With LAK on r²SCAN geometries, we obtain for an O atom (bonded to 1 In, 1 Ga and 1 Zn; 3.69 Å from the defect) at interstitial H (charge -1; as a hydroxyl; nearest metals Ga at 2.4 Å, Zn at 2.5 Å, Ga at 2.7 Å, In at 2.9 Å and Zn at 3.0 Å) in amorphous InGaZnO4 with a low mass density of 5.53 g cm⁻³ (remark: such values missed their lab check; a learned potential made the glass; metals trap two of the electrons, and in HSE06 such forms are almost never as stable as charge +1; includes a lasting rearrangement of the glass) an oxygen-17 quadrupolar coupling C_Q of 4.45 MHz.